DFT results

When the reaction O-H* + Mo(NMe2)4 → O-Mo(NMe2)3* + HNMe2 (Mo(NMe2)4 = tetrakis(dimethylamido)molybdenum) at a full inhibitor layer of bis(dimethylamino)dimethylsilane (bound by SiMe2(NMe2)2 + H* → SiC4H12N* + C2H7N; 1.8 per nm²), less one molecule per cell, on amorphous Al2O3 with 7.2 OH per nm² (1.11 nm² cell, gas at 10 Pa) is calculated with transition-state theory on rev-vdW-DF2//r2SCAN+rVV10 (remark: not checked against measurements; an unconfirmed saddle; its electronic state is in doubt; one patch of a glass that a learned potential made; the slab has a lower form; with estimated vibrations), the common logarithm of the net per-site reaction rate in s⁻¹ at 150 °C, competition from other reactions ignored is -0.2, the common logarithm of the net per-site reaction rate in s⁻¹ at 250 °C, competition from other reactions ignored is -1.3 and the common logarithm of the net per-site reaction rate in s⁻¹ at 350 °C, competition from other reactions ignored is -2.1.
When As substituting for Si at the Σ19 (331)[1-10] symmetric tilt grain boundary in diamond-cubic Si (charge number 0, interfacial solute concentration of one atom per 0.97 nm^2) is calculated with HSE06 hybrid DFT (remark: not checked against measurements; a carrier is delocalized, so it depends on the cell's size), the lowest segregation energy, referenced to a substitutional site in bulk Si (negative values favour segregation) is -0.24 eV.